MACE-MPA-0 (machine-learned potential) predicts that CaRbTe3Y (space group Cmcm) has a formation enthalpy of -1.34 eV per atom.
revPBE gives GeNiPtRu2Si3 (space group Pm) (superlattice period 2 + 2) (remark: doubtful: it includes the strain energy of another functional's geometry) a formation enthalpy of -0.52 eV per atom.
DFT-LDA predicts that CoPtSi2 (space group P4mm) (remark: doubtful: it includes the strain energy of another functional's geometry) has a formation enthalpy of -0.55 eV per atom.
DFT (PBE) predicts that NiAs-type chromium(II) telluride (remark: doubtful: it includes the strain energy of another functional's geometry) has a formation enthalpy of 0.00 eV per atom.
DFT (PBEsol) gives Re2Mo2S2Se5Te (space group P3m1) (2 + 2 superlattice) (remark: doubtful: it includes the strain energy of another functional's geometry) a formation enthalpy of -0.40 eV per atom.
DFT (PBE) gives Ba3BiSbSr (space group Imm2) (superlattice period 1 + 1) a formation enthalpy of -0.83 eV per atom.
DFT (PBEsol) predicts that CsKNa2Au4 (space group Pmmm) (1 + 1 superlattice) has a formation enthalpy of -0.15 eV per atom.
DFT (PBE) predicts that ScInN2 (space group R-3m) has a formation enthalpy of -0.74 eV per atom.
BLYP gives CoCuTi2 (space group P4/nmm) (remark: doubtful: it includes the strain energy of another functional's geometry) a formation enthalpy of -0.15 eV per atom.
r2SCAN meta-GGA gives LiNaSeTe (space group P3m1) (superlattice period 4 + 4) a formation enthalpy of -0.88 eV per atom.
AM05 gives Ag2TaNbO6 (space group R32) (2 + 2 superlattice) (remark: doubtful: it includes the strain energy of another functional's geometry) a formation enthalpy of -1.94 eV per atom.
DFT (PBEsol) predicts that InGaNAs (space group Pmm2) has a formation enthalpy of -0.02 eV per atom.
DFT (PBE) predicts that GeSiW (space group P4/mmm) (superlattice period 1 + 1) has a formation enthalpy of -0.10 eV per atom.
DFT (PBE) predicts that NbTe4 (space group P4/mcc) has a formation enthalpy of -0.32 eV per atom.
WC gives ZrNbCN (space group Pmm2) (2 + 2 superlattice) (remark: doubtful: it includes the strain energy of another functional's geometry) a formation enthalpy of -1.33 eV per atom.
LAK predicts that Al2As2InP (space group P3m1) (remark: doubtful: it includes the strain energy of another functional's geometry) has a formation enthalpy of -0.55 eV per atom.